Formula	Space group	System	Method	Remark	Result
ZrSiO4	I41/amd	vacancy of O, charge -1, spin 1/2, about Cs symmetry, nucleus: O with 1 Si at 1.68 Å and 2 Zr at 2.16 to 2.21 Å, 4.36 Å from the atom with the most spin	PBEsol on HSE06 geometries	-	isotropic hyperfine interaction with the oxygen-17 nucleus 2.67 MHz; ¹⁷O axial hyperfine parameter b with A∥ = a + 2b 0.18 MHz; nuclear quadrupole coupling constant of ¹⁷O -2.46 MHz; spin-up minus spin-down electron count in the atom's Voronoi cell 0.003 electrons
C2H4 adsorbed on IrSi(011) with Si termination (axes b < a < c)	-	A = 1.57 nm²	r²SCAN+rVV10//rev-vdW-DF2	not checked against measurements; at best metastable in rev-vdW-DF2; a forced packing, past saturation	average binding energy per adsorbate at 7.0 per nm², with negative meaning bound -0.92 eV